Calculated properties

CsNaPbS2 in C2/m by r2SCAN+SOC => valence spin splitting 0.00 meV, valence spin splitting coefficient α 0.00 eV Å, conduction spin splitting 0.00 meV, conduction spin splitting coefficient α 0.00 eV Å
PtO2 in R-3m by r2SCAN+SOC => valence spin splitting 0.00 meV, valence spin splitting coefficient α 0.00 eV Å, conduction spin splitting 0.00 meV, conduction spin splitting coefficient α 0.00 eV Å
Ga2Te2S in Cc by r2SCAN+SOC => valence spin splitting 0.00 meV, valence spin splitting coefficient α 0.20 eV Å, conduction spin splitting 25 meV, conduction spin splitting coefficient α 0.47 eV Å
C9H21Bi in Pc by r2SCAN+SOC => valence spin splitting 41 meV, valence spin splitting coefficient α 0.21 eV Å, conduction spin splitting 98 meV, conduction spin splitting coefficient α 0.69 eV Å
AgLaOSe in P4/nmm by r2SCAN+SOC => valence spin splitting 0.00 meV, valence spin splitting coefficient α 0.00 eV Å, conduction spin splitting 0.00 meV, conduction spin splitting coefficient α 0.00 eV Å
PtNaAtO6 in P312 by r2SCAN+SOC => valence spin splitting 130 meV, conduction spin splitting 39 meV, conduction spin splitting coefficient α 0.30 eV Å
WSr4N4Cl2 in P2_1/m by r2SCAN+SOC => valence spin splitting 0.00 meV, valence spin splitting coefficient α 0.00 eV Å, conduction spin splitting 0.00 meV, conduction spin splitting coefficient α 0.00 eV Å
InY3Se6 in Cmc2_1 by r2SCAN+SOC => valence spin splitting 0.00 meV, valence spin splitting coefficient α 0.08 eV Å, conduction spin splitting 4 meV